Calculated properties

We ran DFT-PBEsol on NaGdSe2 [R-3m, no. 166] (biaxial ε_∥ = -2.4%, (0001) plane) and found that its highest spin moment of any atom is 6.937 μ_B, its strain-induced change in total energy is 8.810 meV per atom and its mean in-plane stress σ_∥ (positive = tensile) is -2.377 GPa.
We ran DFT-HSE06 on α-ThSi2-type LaGe2 (uniaxial strain ε = +0.5% along [001]) and found that its calculated bandgap energy is 0.00 eV. Experiment gives unstrained LaGe2 (ThSi2 type (tI12), I41/amd) a band gap of 0 eV (a metal, no gap).
We ran DFT-r2SCAN on KTaO3 [Pm-3m] (-1% uniaxial strain along [111]) and found that its lattice parameter a is 3.984 Å, its density is 7.037 g/cm³, its avg. NN distance r_NN is 2.155 Å, its distance from tantalum to the closest atom in its first coordination shell is 1.992 Å, its longest Ta–neighbour distance in the first coordination sphere is 1.992 Å and its mean transverse normal strain is 0.282 %. In experiments on unstrained KTaO3 (cubic perovskite, Pm-3m), a = 3.99 Å (298 K) and the density is 7.012 g/cm³.
When BeZn2Te3 [Cmc21] is calculated with DFT-PBEsol (remark: doubtful), the average lattice thermal conductivity at 300 K is 14.82 W/(m K) and the lattice thermal conductivity (κ_xx + κ_yy + κ_zz)/3 at 300 K with one isotope per element is 15.38 W/(m K).
We ran TM on Ag2TeF6 [R-3, no. 148] (remark: doubtful) and found that its hole effective mass (harmonic mean over directions) is 6.489 m_0.
We ran PET-OMat-S+D3(BJ) (machine-learned potential) on ordered In0.5Al0.25Ga0.25S [C2, no. 5] and found that its largest normal-mode wavenumber at the simulation cell's Brillouin-zone center is 453.4 cm⁻¹ and its ΔE_mix vs. P-1 InAlS2 and P-1 InGaS2 is 1.407 meV per atom.
We ran DFT (LDA) on BaPt3Cu2 [P6/mmm] and found that its volume is 17.2 A^3/atom.
We ran SevenNet-l3i5 (machine-learned potential) on ScAgIn2 [Fm-3m, no. 225] and found that its volume is 21.6 A^3/atom.
We ran DFT-r2SCAN on SrTa2S5O [Cm, no. 8] and found that its E_f is -1.72 eV per atom.
We ran MACE-MPA-0 (machine-learned potential) on MgGa2HfO6 [R3, no. 146] and found that its bulk modulus B is 159 GPa.
When Ti3Te5Se [R3, no. 146] is calculated with PBEsol+DMFT, the maximum PM-phase persistent d-shell moment is 0.107 μ_B, the instantaneous d-shell moment (maximum over sites) is 1.528 μ_B and the quasiparticle mass enhancement is 1.158.
We ran BLYP on Sc2PbSnO6 [R-3, no. 148] and found that its calculated lowest direct bandgap is 2.867 eV.
When Mg2GeSiN4 [I-4] is calculated with PET-OMat-S (machine-learned potential), the volume is 11.4 A^3/atom.
We ran r²SCAN+D3(BJ) on Ag4S3 [I41/amd, no. 141] and found that its volume is 23.7 A^3/atom.
We ran DFT-PBEsol on Pd5In [Cmmm] and found that its near-Fermi-level density of states (DOS, window half-width ≈ 0.2 eV) is 0.907 states/eV per atom, its polycrystalline shear modulus in the Voigt-Reuss-Hill approximation is 54.60 GPa, its aggregate Young's modulus Y (VRH) is 149.0 GPa, its Poisson's ratio (Hill) is 0.365, its longitudinal sound velocity v_l (polycrystalline) is 4.672 km s⁻¹ and its isotropic aggregate V_S is 2.155 km s⁻¹.
We ran r²SCAN+D3(BJ)-ATM on MgCdInBi [Pmmm] and found that its calculated bandgap energy is 0.00 eV.
We ran DFT-r2SCAN on InGa5AlAs7 [R3m, no. 160] and found that its lattice parameter a is 4.052 Å, its cell length c is 69.58 Å, its density is 5.110 g/cm³ and its avg. NN distance r_NN is 2.462 Å.
We ran DFT-PBEsol on antiperovskite Cr3PtN (remark: not the ground state; doubtful) and found that its volume is 10.9 A^3/atom.
When Fr2AgGaF6 [Fm-3m, no. 225] (biaxial ε_∥ = +0.75%, (111) plane) is calculated with HSE03, the lowest zone-center optical phonon frequency (negative if imaginary) is 55.46 cm⁻¹.
We ran DFT-HSE06 on MnPt8 [I4/mmm, no. 139] ([100]–[001] shear strain: +4.5%) and found that its near-Fermi-level density of states (DOS, window half-width ≈ 0.2 eV) is 0.560 states/eV per atom, its spin polarization around the Fermi energy is 1.88 % and its highest spin moment of any atom is 4.318 μ_B.
We ran DFT (LDA) on CaYRh2 [Fm-3m, no. 225] (in the CaYPt2 lattice) and found that its calculated bandgap energy is 0.00 eV.
We ran DFT-PBEsol on VMo3 [Fm-3m] and found that its elastic tensor component C44 is 91.40 GPa, its Drude plasma energy ħω_p averaged over directions is 7.732 eV, its ⟨ρλ⟩ (orientational average) is 6.797 10⁻¹⁶ Ω m², its Poisson's ratio (Hill) is 0.312, its longitudinal sound velocity v_l (polycrystalline) is 6.580 km s⁻¹ and its isotropic aggregate V_S is 3.442 km s⁻¹.
We ran DFT-r2SCAN on AgCuZn4 [C2/m, no. 12] and found that its density is 8.559 g/cm³, its avg. NN distance r_NN is 2.643 Å, its lattice parameter a is 4.543 Å, its b-axis lattice constant is 8.401 Å, its cell length c is 4.525 Å and its interaxial angle β in the conventional cell is 103.4 deg.
When HgCN2 [P21/c] (-1.2% uniaxial strain along [001]) is calculated with rVV10, the strain-induced change in total energy is 0.176 meV per atom and the σ (uniaxial, tension positive) is -0.298 GPa.
When MoIrGe [F-43m] is calculated with DFT-PBEsol, the lowest zone-center optical phonon frequency (negative if imaginary) is 203.0 cm⁻¹, the λ is 0.538 and the conduction-electron mean free path at 300 K is 3.780 nm.
When Sc2TiRu3Si3 [Amm2, no. 38] is calculated with DFT-PBEsol, the volume is 14.6 A^3/atom.
We ran DFT-r2SCAN on CsAg3Br4 [Pm-3m] and found that its E_f is -0.67 eV per atom.
We ran DFT-r2SCAN on SrSbBiO6 [P312, no. 149] and found that its E_f is -1.78 eV per atom.
We ran DFT-r2SCAN on GeS2 [Fdd2, no. 43] and found that its calculated bandgap energy is 2.82 eV. When GeS2 (amorphous) is measured, the optical gap is 3.2 eV (298 K, approximate).
When BaBeSi [Pnma] is calculated with DFT-r2SCAN, the E_f is -0.28 eV per atom.
We ran DFT-r2SCAN on RbCuTe [P-6m2] (remark: without LO-TO splitting) and found that its highest optical phonon frequency at Γ is 175 cm⁻¹.
When Sb2S2Se [R-3m] (-1.5% biaxial strain in the (0001) plane) is calculated with r²SCAN+rVV10 (remark: doubtful), the strain-induced change in total energy is 4.104 meV per atom.